DFT results

| Crystal | Case | Method | Remark | Result |
|---|---|---|---|---|
| an O vacancy with added H near the interface of SiO2 on Si0.75Ge0.25(001) strained to Si | 5.6 Å into the amorphous SiO2 from interface 1 | HSE06 hybrid DFT | one site in one model | total spin magnetisation in charge state -1 0.00 Bohr magnetons; nearest-neighbor distance of the H atom, to Si, charge state -1 1.453 Å; intrinsic atomic orbital (IAO) partial charge of H in charge state -1 -0.14 e |
| a Si vacancy with added H near the interface of SiO2 on 4H-SiC(11-20) | 2.3 Å into the 4H-SiC from interface 1 | HSE06 hybrid DFT | one site in one model; the passivant doesn't stay bonded at the defect; the defect moves or rebonds away from this site; its rebonding leaves an atom further out short of a bond; its depth differs with its charge | total spin magnetisation in charge state +1 0.00 Bohr magnetons; nearest-neighbor distance of the H atom, to O, charge state +1 0.970 Å; intrinsic atomic orbital (IAO) partial charge of H in charge state +1 0.39 e |